formula	space group	case	theory	strain normal to the (0001) plane [%]
CoNi5	P-62m	-2% biaxial strain in the (0001) plane	DFT (PBEsol)	1.357
Ga2Pd4Mg3	P-3m1	ε_biax = -1.2% in the (0001) plane	r2SCAN meta-GGA	0.924
Pd4SrO8	R-3m	ε_biax = +3% in the (0001) plane	r2SCAN meta-GGA	-3.569
Pb2Se3	R-3c	ε_biax = +1% in the (0001) plane	r2SCAN+rVV10	-1.327
HfTa2S2Se4	P3m1	+4.5% biaxial strain in the (0001) plane	r2SCAN+D3(BJ)	-1.073
SnInCu6	P-6m2	ε_biax = -1.5% in the (0001) plane	r2SCAN meta-GGA	1.336
Pb4SnS2Se3	R-3m	+2% biaxial strain in the (0001) plane	r2SCAN meta-GGA	-2.075
GeSi4C2	R3m	ε_biax = +1% in the (0001) plane	r2SCAN meta-GGA	-0.492
scandium monotelluride	P63/mmc	ε_biax = +1% in the (0001) plane	r2SCAN meta-GGA	-1.041
Al5GaP5As	P3m1	ε_biax = -1.2% in the (0001) plane	HSE06 hybrid DFT	0.644
Mn2Ga2Si	P-3m1	-3% biaxial strain in the (0001) plane	DFT (PBEsol)	1.201
Zn3Hg3CdTe7	R3m	ε_biax = -2.4% in the (0001) plane	r2SCAN meta-GGA	1.747